{"compound": "free pair of neutral sodium and germanium atoms", "system": "lowest electronic state found, relative to the separated-atom limit", "method": "scalar-relativistic MP2", "remark": "not checked against measurements", "interaction energy (1 Å apart) [eV]": 56.59, "interaction energy (1.1 Å apart) [eV]": 36.50, "interaction energy (1.2 Å apart) [eV]": 24.42, "interaction energy (1.3 Å apart) [eV]": 16.83, "interaction energy (1.4 Å apart) [eV]": 11.80, "interaction energy (1.5 Å apart) [eV]": 8.291}
{"compound": "an isolated pair of neutral Ta and Pt atoms", "system": "lowest electronic state found, relative to the separate atoms", "method": "scalar-relativistic PBE0", "remark": "not checked against measurements; lacks spin-orbit coupling, which matters here", "interaction energy (1.8 Å apart) [eV]": 0.122, "interaction energy (2 Å apart) [eV]": -3.700}
{"compound": "free pair of neutral sodium and arsenic atoms", "system": "lowest electronic state found, relative to the separated-atom limit", "method": "scalar-relativistic Hartree-Fock", "remark": "not checked against measurements", "interaction energy (0.5 Å apart) [eV]": 737.8, "interaction energy (0.6 Å apart) [eV]": 436.6, "interaction energy (0.7 Å apart) [eV]": 263.0, "interaction energy (0.8 Å apart) [eV]": 156.5, "interaction energy (0.9 Å apart) [eV]": 95.42, "interaction energy (1 Å apart) [eV]": 60.50}
{"compound": "an isolated pair of neutral C and I atoms", "system": "lowest electronic state found, relative to the separate atoms", "method": "scalar-relativistic MP2", "remark": "not checked against measurements", "interaction energy (1.8 Å apart) [eV]": -2.423, "interaction energy (2 Å apart) [eV]": -2.888}
{"compound": "free pair of neutral oxygen and zirconium atoms", "system": "lowest electronic state found, relative to the separated-atom limit", "method": "scalar-relativistic r²SCAN", "remark": "not checked against measurements; r2SCAN's free Zr atom has a configuration that isn't the lowest in CCSD(T)", "interaction energy (0.8 Å apart) [eV]": 122.0, "interaction energy (0.9 Å apart) [eV]": 67.40, "interaction energy (1 Å apart) [eV]": 36.09, "interaction energy (1.1 Å apart) [eV]": 17.87, "interaction energy (1.2 Å apart) [eV]": 6.920, "interaction energy (1.3 Å apart) [eV]": 0.171}
{"compound": "free pair of neutral lithium and gallium atoms", "system": "lowest electronic state found, relative to the separated-atom limit", "method": "scalar-relativistic Hartree-Fock", "remark": "not checked against measurements", "interaction energy (1.3 Å apart) [eV]": 7.510, "interaction energy (1.4 Å apart) [eV]": 5.468, "interaction energy (1.5 Å apart) [eV]": 3.975, "interaction energy (1.6 Å apart) [eV]": 2.877, "interaction energy (1.8 Å apart) [eV]": 1.495, "interaction energy (2 Å apart) [eV]": 0.591}
{"compound": "free pair of neutral aluminum and phosphorus atoms", "system": "lowest electronic state found, relative to the separated-atom limit", "method": "scalar-relativistic CCSD(T)", "remark": "not checked against measurements", "interaction energy (0.125 Å apart) [eV]": 9982.5, "interaction energy (0.15 Å apart) [eV]": 7345.2, "interaction energy (0.2 Å apart) [eV]": 4302.2, "interaction energy (0.25 Å apart) [eV]": 2703.3, "interaction energy (0.3 Å apart) [eV]": 1806.4, "interaction energy (0.35 Å apart) [eV]": 1278.0}
{"compound": "free pair of neutral lithium and silver atoms", "system": "lowest electronic state found, relative to the separated-atom limit", "method": "scalar-relativistic Hartree-Fock", "remark": "not checked against measurements", "interaction energy (0.35 Å apart) [eV]": 834.8, "interaction energy (0.4 Å apart) [eV]": 585.6, "interaction energy (0.45 Å apart) [eV]": 421.5, "interaction energy (0.5 Å apart) [eV]": 311.2, "interaction energy (0.6 Å apart) [eV]": 181.5, "interaction energy (0.7 Å apart) [eV]": 112.3}
{"compound": "free pair of neutral hydrogen and argon atoms", "system": "lowest electronic state found, relative to the separated-atom limit", "method": "scalar-relativistic Hartree-Fock", "remark": "not checked against measurements", "interaction energy (1.2 Å apart) [eV]": 4.455, "interaction energy (1.3 Å apart) [eV]": 3.491, "interaction energy (1.4 Å apart) [eV]": 2.734, "interaction energy (1.5 Å apart) [eV]": 2.137, "interaction energy (1.6 Å apart) [eV]": 1.665, "interaction energy (1.8 Å apart) [eV]": 0.997}
{"compound": "free pair of neutral manganese and zirconium atoms", "system": "lowest electronic state found, relative to the separated-atom limit", "method": "scalar-relativistic PBE0", "remark": "not checked against measurements", "interaction energy (0.25 Å apart) [eV]": 10236.0, "interaction energy (0.3 Å apart) [eV]": 6778.2, "interaction energy (0.35 Å apart) [eV]": 4501.3, "interaction energy (0.4 Å apart) [eV]": 3120.0, "interaction energy (0.45 Å apart) [eV]": 2240.7, "interaction energy (0.5 Å apart) [eV]": 1639.8}
{"compound": "free pair of neutral silicon and lead atoms", "system": "lowest electronic state found, relative to the separated-atom limit", "method": "scalar-relativistic PBE0", "remark": "not checked against measurements", "interaction energy (0.6 Å apart) [eV]": 955.4, "interaction energy (0.7 Å apart) [eV]": 577.6, "interaction energy (0.8 Å apart) [eV]": 355.1, "interaction energy (0.9 Å apart) [eV]": 219.5}
{"compound": "an isolated pair of neutral B and Pb atoms", "system": "lowest electronic state found, relative to the separate atoms", "method": "scalar-relativistic r²SCAN", "remark": "not checked against measurements; lacks spin-orbit coupling, which matters here", "interaction energy (1.4 Å apart) [eV]": 8.742, "interaction energy (1.5 Å apart) [eV]": 4.782, "interaction energy (1.6 Å apart) [eV]": 2.145, "interaction energy (1.8 Å apart) [eV]": -0.811, "interaction energy (2 Å apart) [eV]": -2.306}
{"compound": "free pair of neutral potassium and gallium atoms", "system": "lowest electronic state found, relative to the separated-atom limit", "method": "scalar-relativistic LDA", "remark": "not checked against measurements", "interaction energy (1.1 Å apart) [eV]": 62.35, "interaction energy (1.2 Å apart) [eV]": 41.76, "interaction energy (1.3 Å apart) [eV]": 28.13, "interaction energy (1.4 Å apart) [eV]": 19.14, "interaction energy (1.5 Å apart) [eV]": 13.16, "interaction energy (1.6 Å apart) [eV]": 9.140}
{"compound": "an isolated pair of neutral K and Hg atoms", "system": "lowest electronic state found, relative to the separate atoms", "method": "scalar-relativistic CCSD(T)", "remark": "not checked against measurements; less sure, as one determinant describes the pair poorly", "interaction energy (0.5 Å apart) [eV]": 2105.1}
{"compound": "free pair of neutral potassium and molybdenum atoms", "system": "lowest electronic state found, relative to the separated-atom limit", "method": "scalar-relativistic MP2", "remark": "not checked against measurements", "interaction energy (1.4 Å apart) [eV]": 25.23, "interaction energy (1.5 Å apart) [eV]": 17.13, "interaction energy (1.6 Å apart) [eV]": 11.79, "interaction energy (1.8 Å apart) [eV]": 6.061, "interaction energy (2 Å apart) [eV]": 3.336}
{"compound": "free pair of neutral hafnium and iridium atoms", "system": "lowest electronic state found, relative to the separated-atom limit", "method": "scalar-relativistic LDA", "remark": "not checked against measurements; lacks spin-orbit coupling, which matters here", "interaction energy (1.8 Å apart) [eV]": -5.558, "interaction energy (2 Å apart) [eV]": -8.273}
{"compound": "free pair of neutral manganese and molybdenum atoms", "system": "lowest electronic state found, relative to the separated-atom limit", "method": "scalar-relativistic LDA", "remark": "not checked against measurements", "interaction energy (1.2 Å apart) [eV]": 27.20, "interaction energy (1.3 Å apart) [eV]": 12.75, "interaction energy (1.4 Å apart) [eV]": 4.375, "interaction energy (1.5 Å apart) [eV]": -0.183, "interaction energy (1.6 Å apart) [eV]": -2.422, "interaction energy (1.8 Å apart) [eV]": -3.383}
{"compound": "an isolated pair of neutral Y and Cd atoms", "system": "lowest electronic state found, relative to the separate atoms", "method": "scalar-relativistic LDA", "remark": "not checked against measurements", "interaction energy (1.3 Å apart) [eV]": 60.57, "interaction energy (1.4 Å apart) [eV]": 41.15, "interaction energy (1.5 Å apart) [eV]": 28.06, "interaction energy (1.6 Å apart) [eV]": 19.23, "interaction energy (1.8 Å apart) [eV]": 9.065, "interaction energy (2 Å apart) [eV]": 4.132}
{"compound": "free pair of neutral sulfur and mercury atoms", "system": "lowest electronic state found, relative to the separated-atom limit", "method": "scalar-relativistic MP2", "remark": "not checked against measurements", "interaction energy (0.45 Å apart) [eV]": 2507.2, "interaction energy (0.5 Å apart) [eV]": 1820.6, "interaction energy (0.7 Å apart) [eV]": 615.3, "interaction energy (0.8 Å apart) [eV]": 371.5, "interaction energy (0.9 Å apart) [eV]": 226.1, "interaction energy (1 Å apart) [eV]": 140.1}
{"compound": "free pair of neutral boron and bismuth atoms", "system": "lowest electronic state found, relative to the separated-atom limit", "method": "scalar-relativistic CCSD(T)", "remark": "not checked against measurements", "interaction energy (0.7 Å apart) [eV]": 241.3}
{"compound": "an isolated pair of neutral Cl and Ge atoms", "system": "lowest electronic state found, relative to the separate atoms", "method": "scalar-relativistic MP2", "remark": "not checked against measurements", "interaction energy (0.4 Å apart) [eV]": 1954.3, "interaction energy (0.45 Å apart) [eV]": 1439.2, "interaction energy (0.5 Å apart) [eV]": 1072.9, "interaction energy (0.6 Å apart) [eV]": 583.0, "interaction energy (0.7 Å apart) [eV]": 334.0, "interaction energy (0.8 Å apart) [eV]": 205.2}
{"compound": "free pair of neutral oxygen and cesium atoms", "system": "lowest electronic state found, relative to the separated-atom limit", "method": "scalar-relativistic CCSD(T)", "remark": "not checked against measurements", "interaction energy (0.5 Å apart) [eV]": 871.9, "interaction energy (0.6 Å apart) [eV]": 499.6, "interaction energy (0.7 Å apart) [eV]": 305.7, "interaction energy (0.8 Å apart) [eV]": 192.5, "interaction energy (0.9 Å apart) [eV]": 119.2, "interaction energy (1 Å apart) [eV]": 71.84}
{"compound": "an isolated pair of neutral He and Ni atoms", "system": "lowest electronic state found, relative to the separate atoms", "method": "scalar-relativistic ωB97M-V", "remark": "not checked against measurements", "interaction energy (2 Å apart) [eV]": 0.286, "interaction energy (2.2 Å apart) [eV]": 0.212, "interaction energy (2.4 Å apart) [eV]": 0.160, "interaction energy (2.6 Å apart) [eV]": 0.117, "interaction energy (2.8 Å apart) [eV]": 0.072}
{"compound": "an isolated pair of neutral Al and Mn atoms", "system": "lowest electronic state found, relative to the separate atoms", "method": "scalar-relativistic r²SCAN", "remark": "not checked against measurements", "interaction energy (0.15 Å apart) [eV]": 11077.6, "interaction energy (0.2 Å apart) [eV]": 6324.6, "interaction energy (0.25 Å apart) [eV]": 4014.4, "interaction energy (0.3 Å apart) [eV]": 2703.3, "interaction energy (0.35 Å apart) [eV]": 1825.7, "interaction energy (0.4 Å apart) [eV]": 1267.8}